Calculated properties

PBEsol on HSE06 geometries run on 4H-silicon carbide, B_{Si}–F_{C} center, 4H polytype, charge +1, spin 1/2, on the hexagonal site of Si and the quasi-cubic site of C, about C1 symmetry, nucleus: Si with 4 C at 1.88 to 1.89 Å, 2.89 Å from the atom with the most spin (remark: this charge is never the stable one; the isotropic part lacks core polarization) finished: isotropic ²⁹Si hyperfine coupling a = -27.2 MHz, axial ²⁹Si hyperfine coupling b (A∥ = a + 2b) = -1.26 MHz
HSE run on diamond cubic Si (Fd-3m), Bi on Si's site next to interstitial Si, charge 0, spin 1/2, about Cs symmetry, nucleus: Si with 4 Si at 2.33 to 2.37 Å, 5.27 Å from the atom with the most spin, mean of 2 alike (remark: the isotropic part lacks core polarization) finished: isotropic ²⁹Si hyperfine coupling a = -22.5 MHz, axial ²⁹Si hyperfine coupling b (A∥ = a + 2b) = -1.54 MHz
HSE run on hafnon (hafnium silicate), Y_{Hf}–H_{i} center, charge -1, spin 1/2, about C1 symmetry, nucleus: Si with 4 O at 1.62 to 1.65 Å, 1.87 Å from the atom with the most spin (remark: this charge is never the stable one; the isotropic part lacks core polarization) finished: isotropic ²⁹Si hyperfine coupling a = 28.0 MHz, axial ²⁹Si hyperfine coupling b (A∥ = a + 2b) = -1.70 MHz
HSE run on zinc blende Si0.5Ge0.5, W_{i}, an ordered alloy, charge +1, spin 1/2, about C3v symmetry, nucleus: Si with 4 Ge at 2.39 to 2.41 Å, 4.6 Å from the atom with the most spin, mean of 6 alike (remark: sensitive to the k-mesh; the isotropic part lacks core polarization) finished: isotropic ²⁹Si hyperfine coupling a = 4.40 MHz, axial ²⁹Si hyperfine coupling b (A∥ = a + 2b) = 0.28 MHz
r2SCAN on HSE06 geometries run on β-Si3N4 (P63/m), Mg on Si's site next to Si on N's site, charge 0, spin 1/2, on the N site with 3 Si at a mean 1.73 Å, about Cs symmetry, nucleus: Si with 3 N at 1.87 to 1.99 Å, part of the defect, 4.6 Å from the atom with the most spin (remark: the isotropic part lacks core polarization) finished: isotropic ²⁹Si hyperfine coupling a = -0.50 MHz, axial ²⁹Si hyperfine coupling b (A∥ = a + 2b) = 0.17 MHz
r2SCAN on HSE06 geometries run on zircon (ZrSiO4), F_{O}–La_{Zr} center, charge +1, spin 1/2, about C1 symmetry, nucleus: Si with 4 O at 1.61 to 1.66 Å, 2.87 Å from the atom with the most spin (remark: the defect's images may have set the spin's place; the isotropic part lacks core polarization) finished: isotropic ²⁹Si hyperfine coupling a = 13.8 MHz, axial ²⁹Si hyperfine coupling b (A∥ = a + 2b) = -0.50 MHz
DD-PBE0 on HSE06 geometries run on α-quartz silica (P3221), Ge_{Si}–Na_{i} center, charge 0, spin 1/2, about C1 symmetry, nucleus: Si with 4 O at 1.60 to 1.63 Å, 3.06 Å from the atom with the most spin (remark: this charge is never the stable one; the isotropic part lacks core polarization) finished: isotropic ²⁹Si hyperfine coupling a = 8.55 MHz, axial ²⁹Si hyperfine coupling b (A∥ = a + 2b) = -0.68 MHz
HSE run on monoclinic zirconia (P21/c), Nb_{Zr}–Si_{Zr} center, charge 0, spin 1/2, about C1 symmetry, nucleus: Si with 4 O at 1.64 to 1.72 Å, part of the defect, 3.8 Å from the atom with the most spin (remark: the isotropic part lacks core polarization) finished: isotropic ²⁹Si hyperfine coupling a = -3.32 MHz, axial ²⁹Si hyperfine coupling b (A∥ = a + 2b) = -0.40 MHz